At the HSE06 level, Ga₂SbBi in I4̄2d, #122 shows a D(E) averaged from about 0.4 eV below to about 0.4 eV above EF of 0.028 states/eV per atom. At the rev-vdW-DF2 level, TiW₂Ta₂ in P1̄, #2 shows a D(E) averaged from about 0.4 eV below to about 0.4 eV above EF of 1.059 states/eV per atom. According to LDA, Ga₃In₃Sc₄La₂ in I4/mmm, #139 has a D(E) averaged from about 0.4 eV below to about 0.4 eV above EF of 0.704 states/eV per atom. According to GGA-PBEsol, AuPd₂V in Fmmm, #69 has a D(E) averaged from about 0.4 eV below to about 0.4 eV above EF of 0.796 states/eV per atom, a G_Hill of 83.61 GPa, a VRH Young's modulus of 219.9 GPa, a highest zone-center phonon frequency of the computed cell of 227.8 1/cm, a maximum spin magnetic moment on a single atom of 1.452 μB and an isotropic Poisson ratio (VRH) of 0.315.